Calculated properties

WMoPt₄ (P4/mmm, tetragonal), +2.4% [001] uniaxial strain by DFT-LDA → volume 14.9 Å³/atom
AuSbSn (F4̄3m, cubic) by PET-OMAD-S (machine-learned potential) → elastic constant C11 97.37 GPa, elastic constant C12 71.26 GPa, elastic constant C44 0.00 GPa